DFT results

| Compound | Case | Functional | Remark | Electric quadrupole coupling constant C_Q of the ²H nucleus [MHz] | EFG asymmetry parameter η |
|---|---|---|---|---|---|
| amorphous InGaZnO4 of low density (5.24 g/cm³) | H atom (neighbours Ga at 1.72 Å (which has 3 O), Ga at 1.74 Å (3 O); nearest O at 2.70 and 2.71 Å) at an O vacancy holding two H (charge +2; as one H on metal and a hydroxyl; the missing O was bonded to 2 Ga and 2 Zn; nearest metals Ga at 1.8 Å, Ga at 1.9 Å, Zn at 2.6 Å, Zn at 3.4 Å and Zn at 3.6 Å) | LAK on r2SCAN geometries | such values missed their lab check, which had only other elements; a learned potential made the glass; includes a lasting rearrangement of the glass | 0.079 | 0.13 |
| amorphous Ga-Zn-O with Ga:Zn = 1:2 | H atom (neighbours Zn at 1.65 Å (which has 3 O), Zn at 1.66 Å (4 O), Ga at 2.18 Å (3 O); nearest O at 2.54 and 2.58 Å) at an O vacancy holding one H (charge -1; as H on metal; the missing O was bonded to 2 Ga and 1 Zn; nearest metals Ga at 1.6 Å, Ga at 1.7 Å, Zn at 2.1 Å, Zn at 2.6 Å and Zn at 3.5 Å) | LAK on r2SCAN geometries | such values missed their lab check, which had only other elements; a learned potential made the glass; metals trap two of the electrons, and in HSE06 such forms are almost never as stable as charge +1 | -0.053 | 0.75 |
| a-In–Ga–Zn–O with cation ratio In:Ga:Zn = 2:1:1 | H atom (of a hydroxyl; nearest O at 1.016 and 1.55 Å; its O has Ga at 1.98 Å (which has 4 O), Zn at 2.26 Å (5 O), In at 2.28 Å (6 O)) at interstitial H (charge +1; as a hydroxyl; nearest metals Ga at 2.3 Å, Zn at 2.5 Å, In at 2.7 Å, Ga at 2.7 Å and Zn at 2.8 Å) | LAK on r2SCAN geometries | such values missed their lab check, which had only other elements; a learned potential made the glass | 0.153 | 0.11 |
| a-In–Ga–Zn–O with cation ratio In:Ga:Zn = 3:1:1 | H atom (neighbours Zn at 1.67 Å (which has 4 O), In at 1.94 Å (5 O); nearest O at 2.76 and 2.77 Å) at interstitial H (charge -1; as H on metal; nearest metals Zn at 1.7 Å, In at 1.9 Å, In at 3.0 Å, In at 3.3 Å and Ga at 3.4 Å) | HSE06 on r2SCAN geometries | such values missed their lab check, which had only other elements; a learned potential made the glass; usually not the lowest form at this charge | 0.065 | 0.27 |
| amorphous In-Ga-Zn oxide (In:Ga:Zn = 5:1:6) | H atom (of a hydroxyl; nearest O at 1.001 and 1.63 Å; its O has Zn at 2.06 Å (which has 4 O), Zn at 2.11 Å (4 O), In at 2.25 Å (6 O)) at interstitial H (charge +1; as a hydroxyl; nearest metals Zn at 2.4 Å, Zn at 2.5 Å, In at 2.5 Å, Zn at 2.5 Å and Ga at 2.6 Å) | HSE06 on r2SCAN geometries | such values missed their lab check, which had only other elements; a learned potential made the glass | 0.189 | 0.07 |